* clean (110) facet of W, reaction HfCl4 → HfCl3* + Cl* at a full inhibitor layer of phenylphosphonic acid (bound by PhPO3H2 → PC6H6O3* + ½ H2; 2.0 per nm²), less one molecule per cell,, 1.48 nm² cell: r²SCAN+rVV10 (remark: not checked against measurements; other bonds change too) ΔE_TS (vs. separated reactants) -3.62 eV, change in transition-state energy due to the inhibitor (inhibited − uninhibited, most favorable site on each) -0.60 eV, reaction energy from the separated reactants to the adsorbed products -3.70 eV
* clean (111) facet of Cu, reaction Ru(chd)(CO)3 → Ru(CO)3* + chd* (Ru(chd)(CO)3 = tricarbonyl(1,3-cyclohexadiene)ruthenium) at a full inhibitor layer of pyridine (bound by pyridine → C5H4N* + ½ H2; 4.7 per nm²), 1.48 nm² cell: r²SCAN+rVV10 (remark: not checked against measurements; a surface atom is drawn up, over an unknown barrier; from a constrained structure, not a true saddle) ΔE_TS (vs. separated reactants) 3.25 eV, activation barrier from the adsorbed state 3.70 eV, change in transition-state energy due to the inhibitor (inhibited − uninhibited, most favorable site on each) 4.33 eV
* amorphous HfO2 with 6.7 OH per nm², reaction HfCl4 → HfCl3* + Cl* at a full inhibitor layer of butyl(dimethylamino)dimethylsilane (bound by SiMe2(nBu)(NMe2) + H* → SiC6H15* + C2H7N; 2.5 per nm²), 1.19 nm² cell: r²SCAN+rVV10 (remark: not checked against measurements; one patch of a glass that a learned potential made; the top may be a constrained point on the way into the layer; the top of the way in, as none of the reaction's own was located) ΔE_TS (vs. separated reactants) 0.76 eV, change in transition-state energy due to the inhibitor (inhibited − uninhibited, most favorable site on each) 3.04 eV
* TiN (100), bare, reaction Ru(chd)(CO)3 → Ru(chd)(CO)2* + CO* (Ru(chd)(CO)3 = tricarbonyl(1,3-cyclohexadiene)ruthenium) at a full inhibitor layer of 3-hexyne (bound by hexyne → C6H9* + ½ H2; 2.8 per nm²), 1.78 nm² cell: r²SCAN+rVV10 (remark: not checked against measurements; from a constrained structure, not a true saddle) ΔE_TS (vs. separated reactants) 0.64 eV, activation barrier from the adsorbed state 1.22 eV, change in transition-state energy due to the inhibitor (inhibited − uninhibited, most favorable site on each) 1.57 eV
* amorphous SiO2 with 4.1 OH/nm², reaction [C6H5O3P]H* + MoO2Cl2 → [C6H5O3P]MoO2Cl* + HCl at a full inhibitor layer of phenylphosphonic acid (bound by PhPO3H2 + OH* → PC6H6O3* + H2O; 3.4 per nm²), less one molecule per cell,, 1.45 nm² cell: r²SCAN+rVV10 (remark: not checked against measurements; one patch of a glass that a learned potential made; the slab has a lower form) ΔE_TS (vs. separated reactants) -0.39 eV, activation barrier from the adsorbed state 0.99 eV
* clean (0001) facet of Ru, reaction [C8H18O3P]* + HfCl4 → Cl* + [C8H18O3P]HfCl3* at a full inhibitor layer of octylphosphonic acid (bound by OctPO3H2 → PC8H18O3* + ½ H2; 5.7 per nm²), 1.57 nm² cell: rev-vdW-DF2//r²SCAN+rVV10 (remark: not checked against measurements; a lower path may exist; the top may be a constrained point on the way into the layer) ΔE_TS (vs. separated reactants) 3.63 eV
* wurtzite CoO(0001) with 5.7 bridging OH per nm² (a model of cobalt's native oxide), reaction O-H* + Ru(tmm)(CO)3 → O-Ru(CO)3(tmm·H)* (Ru(tmm)(CO)3 = tricarbonyl(trimethylenemethane)ruthenium) at a full inhibitor layer of 3-hexyne (bound by hexyne + H* → C6H11*; 2.8 per nm²), less one molecule per cell,, 1.40 nm² cell: optB88-vdW//r²SCAN+rVV10 (remark: not checked against measurements; this method nearly closes the oxide's gap) ΔE_TS (vs. separated reactants) 0.47 eV, activation barrier from the adsorbed state 1.27 eV, change in transition-state energy due to the inhibitor (inhibited − uninhibited, most favorable site on each) 0.30 eV, reaction energy from the separated reactants to the adsorbed products -0.04 eV
* amorphous InGaZnO4 with 6.9 OH per nm², reaction Ru(tmm)(CO)3 → Ru(tmm)(CO)2* + CO (Ru(tmm)(CO)3 = tricarbonyl(trimethylenemethane)ruthenium) at a full inhibitor layer of aniline (bound by aniline + OH* → C6H6N* + H2O; 4.3 per nm²), 1.16 nm² cell: rev-vdW-DF2//r²SCAN+rVV10 (remark: not checked against measurements; from a constrained structure, not a true saddle; one patch of a glass that a learned potential made; the slab has a lower form) ΔE_TS (vs. separated reactants) 4.11 eV, activation barrier from the adsorbed state 4.56 eV, change in transition-state energy due to the inhibitor (inhibited − uninhibited, most favorable site on each) 3.19 eV
* a-MoO3 surface (4.1 OH nm⁻²) representing the native oxide of molybdenum, reaction O-H* + MoCl5 → O-MoCl4* + HCl at a full inhibitor layer of (dimethylamino)trimethylsilane (bound by SiMe3(NMe2) + H* → SiC3H9* + C2H7N; 2.7 per nm²), 1.46 nm² cell: HSE06-D3(BJ)//r²SCAN+rVV10 (remark: not checked against measurements; a surface atom is drawn up, over an unknown barrier; from a constrained structure, not a true saddle; its electronic state is in doubt; may be too low, as electrons probably enter the slab's coarsely sampled conduction band; one patch of a glass that a learned potential made; the true top may be higher) ΔE_TS (vs. separated reactants) -0.43 eV, activation barrier from the adsorbed state -0.09 eV, change in transition-state energy due to the inhibitor (inhibited − uninhibited, most favorable site on each) -0.31 eV
* model ruthenium native oxide, disordered RuO2 on Ru(0001), OH density 3.8 per nm², reaction O-H* + Ru(EtCp)2 → O-Ru(EtCp)* + EtCpH (Ru(EtCp)2 = bis(ethylcyclopentadienyl)ruthenium) at a full inhibitor layer of acetylacetone (enol) (bound by Hacac + OH* → C5H7O2* + H2O; 2.5 per nm²), 1.57 nm² cell: r²SCAN+rVV10 (remark: not checked against measurements; one patch of a glass that a learned potential made) ΔE_TS (vs. separated reactants) 2.39 eV, activation barrier from the adsorbed state 3.75 eV, change in transition-state energy due to the inhibitor (inhibited − uninhibited, most favorable site on each) 2.11 eV, reaction energy from the separated reactants to the adsorbed products 1.86 eV, E(separated products) − E(separated reactants) 1.21 eV